First-principles data

CdZn5S6 (space group P3m1, no. 156)
functional: GGA-PBE
lattice constant a: 3.894 Å
c: 19.23 Å
mass density: 4.153 g/cm³
mean nearest-neighbor separation: 2.368 Å

LaNbO4 (space group Pmc21, no. 26)
functional: r²SCAN
remark: doubtful: it includes the strain energy of another functional's geometry
enthalpy of formation: -3.29 eV/atom

LiSbS2 (space group Pmmm), at 8 GPa
functional: GGA-PBEsol
longest Li–X distance (X = first-shell neighbor): 2.274 Å
volume change: -12.99 %

LaYAl2O6 (space group I-42m, no. 121)
functional: DFT-LDA
calculated bandgap energy: 3.58 eV

Hf3Nb4C3N4 (space group Cm, no. 8), [010] axis strained by +1%, remaining dimensions unchanged
functional: GGA-PBEsol
near-Fermi-level density of states (DOS, window half-width ≈ 0.4 eV): 0.335 states/eV per atom
strain-induced change in total energy: 1.712 meV atom⁻¹
uniaxial stress (tension positive): 5.159 GPa

BaSrTi2O6 (space group Fm-3m, no. 225), -1.5% uniaxial deformation along [111]
functional: GGA-PBEsol
electron effective mass: 0.54 m₀

CdZnSi2O6 (space group R3), +1.5% biaxial strain in the (0001) plane
functional: r²SCAN
volume per atom: 10.0 Å3/atom

wurtzite SiGe, under biaxial strain of +3% in the (0001) plane, other dimensions fixed
functional: HSE
calculated bandgap energy: 0.62 eV
lab value: Si0.5Ge0.5 (alloy, amorphous): optical gap = 1.45 eV (film, hydrogenated a-Si,Ge:H, about 50 at.% Ge, glow discharge, Tauc plot)

CdCuAl4O8 (space group F-43m, no. 216), under biaxial strain of +2% in the (001) plane
functional: vdW-DF
magnetization M: 0.07 μB per atom

PtCu3Al (space group R3m)
functional: PET-OMat-S (machine-learned potential)
enthalpy of formation: -0.12 eV/atom

Pb2SeTe (space group P3m1, no. 156)
functional: AM05
remark: without LO-TO splitting
ω_max(Γ): 120 cm^-1

ZrNiAs (space group Pnma)
functional: GGA-PBE
magnetization M: 0.00 μB per atom